Calculated properties

Calculations on O in a subsurface interstitial site below the Si-terminated (021) surface of C49-TiSi2 (axes a < c < b, the most weakly bound atom of an adsorbed layer of 4.9 O atoms/nm² (4 per cell), with the others left on the surface, most stable site 2.37 to 4.73 Å deep) with rev-vdW-DF2 (remark: the real surface would probably be partly covered by its own adatoms) yield a lowest of the three vibrational frequencies of O (host atoms fixed) of 433 cm^-1, an O vib. freq. (fixed host, 2nd highest of 3 modes) of 488 cm^-1 and a wavenumber ν̃ of the highest of three localised oxygen vibrations in a static lattice of 673 cm^-1. With rev-vdW-DF2, we obtain for the activated complex for oxygen diffusion into the silicon-terminated (021) face of ZrSi2 (axes c < a < b, 1.6 O atoms/nm², between its most stable site up to 2.58 Å deep and that 2.58 to 5.16 Å deep) an O vibrational frequency (lower of two transverse modes, frozen lattice) of 246 cm^-1 and a higher of the two O vibrational frequencies perpendicular to the path (host atoms fixed) of 711 cm^-1. Calculations on subsurface interstitial O under the Ru(0001) surface (the most weakly bound atom of an adsorbed layer of 15.7 O atoms/nm² (9 per cell), with the others left on the surface, most stable site up to 2.15 Å deep) with rev-vdW-DF2 yield a lowest of the three vibrational frequencies of O (host atoms fixed) of 568 cm^-1, an O vib. freq. (fixed host, 2nd highest of 3 modes) of 588 cm^-1 and a wavenumber ν̃ of the highest of three localised oxygen vibrations in a static lattice of 705 cm^-1.